Crystal; Space group; System; Functional; Remark; Result
TiOF₂; C222₁; 300 K; r2SCAN+rVV10; -; "median speed of heat-carrying phonons along the highest-κ direction 2.8 km s⁻¹; median lifetime of heat-carrying phonons along the direction of highest thermal conductivity 4.9 ps"
Ag₃WO₃F₃; R3; -; r2SCAN meta-GGA; -; "highest longitudinal piezoelectric constant e 0.76 C/m2; maximum clamped-film piezoelectric constant e31,f 0.81 C/m2; largest piezoelectric energy harvesting (PEH) figure of merit 3.3 GPa"
HfTi₂N₄; Cmcm; -; r2SCAN meta-GGA; "has imaginary modes; may be too low, without LO-TO splitting"; frequency of the highest phonon mode 754 cm^-1
Sr2CaAl2As4; C2/m; -; HSE06 + SOC; -; "intrinsic Seebeck coefficient at 600 K with DOS scattering -551 μV K⁻¹; intrinsic Seebeck coefficient at 900 K with DOS scattering -384 μV K⁻¹"
clathrate-I Si; -; -; r2SCAN meta-GGA; -; mean polar LO phonon energy 37 meV
Cs5Br4Cl; Immm; -; r2SCAN+rVV10; -; "square root of the a-axis mean-square displacement of Cl at 298 K 0.184 Å; rms displacement of Cl along the b axis at 298 K 0.213 Å; rms thermal displacement of Cl atoms parallel to c at 298 K 0.190 Å"
AuIr₅S₈; F-43m; -; r2SCAN meta-GGA; -; enthalpy of formation -0.35 eV/atom
HgCd₃S₄; P-43m; -; r2SCAN + SOC; The undoped crystal's own electrons and holes change the coefficient by 10 μV/K or more up to 10¹⁸ per cm³ at 900 K, and the second set's often at heavier doping and lower temperature too. Those values hang on the gap, and on giving electrons and holes the same relaxation time. r2SCAN usually makes a gap too narrow. HSE06 gives these bands a gap of 1.65 eV; "intrinsic Seebeck coefficient at 600 K with DOS scattering -866 μV K⁻¹; intrinsic Seebeck coefficient at 900 K with DOS scattering -564 μV K⁻¹"